{"compound": "amorphous oxide with a metal composition of In:Ga:Zn = 5:1:3", "system": "O atom (neighbours Zn at 2.01 Å (which has 4 O), In at 2.17 Å (6 O), Zn at 2.34 Å (5 O), In at 2.43 Å (6 O), In at 2.48 Å (6 O)), defect-free, quenched sample 2, rearranged to a lower-energy structure, broadened by 1 eV, energy axis aligned to the experimental ZnO peak", "method": "r²SCAN with half a core hole", "remark": "not checked against measurements; a learned potential made the glass", "O K-edge absorption cross section at the 1st of 3 peaks [Mb]": 1.12, "O K-edge XAS peak cross-section (peak 2 of 3) [Mb]": 1.15, "O K-edge XANES peak cross-section (peak 3 of 3) [Mb]": 0.43}
{"compound": "amorphous oxide with a metal composition of In:Ga:Zn = 10:1:1", "system": "O atom (neighbours In at 2.17 Å (which has 6 O), In at 2.23 Å (6 O), In at 2.23 Å (6 O), In at 2.28 Å (5 O)), quenched, defect-free, sample ID 1, 1 eV broadening applied, energy calibrant: measured ZnO peak", "method": "r²SCAN with half a core hole", "remark": "not checked against measurements; a learned potential made the glass", "O K-edge absorption cross section at the 1st of 2 peaks [Mb]": 1.25, "O K-edge XAS peak cross-section (peak 2 of 2) [Mb]": 1.13}
{"compound": "a-InZnO (In:Zn = 1:1)", "system": "O atom (neighbours Zn at 1.96 Å (which has 4 O), In at 2.02 Å (5 O), In at 2.14 Å (6 O)), quenched, defect-free, sample ID 1, 1 eV broadening applied, energy calibrant: measured ZnO peak", "method": "LAK with a full core hole on r²SCAN geometries", "remark": "not checked against measurements; a learned potential made the glass", "O K-edge absorption cross section at the 1st of 3 peaks [Mb]": 0.97, "O K-edge XAS peak cross-section (peak 2 of 3) [Mb]": 0.81, "O K-edge XANES peak cross-section (peak 3 of 3) [Mb]": 0.55}
{"compound": "amorphous InGaZnO4 generated with a cooling rate of 3 K/ps", "system": "O atom (neighbours Ga at 1.85 Å (which has 5 O), Zn at 2.08 Å (4 O), In at 2.16 Å (6 O), In at 2.19 Å (6 O)), quenched, defect-free, sample ID 4, 1 eV broadening applied, energy calibrant: measured ZnO peak", "method": "r²SCAN with a full core hole", "remark": "not checked against measurements; a learned potential made the glass", "O K-edge absorption cross section at the 1st of 3 peaks [Mb]": 1.28, "O K-edge XAS peak cross-section (peak 2 of 3) [Mb]": 0.76, "O K-edge XANES peak cross-section (peak 3 of 3) [Mb]": 0.42}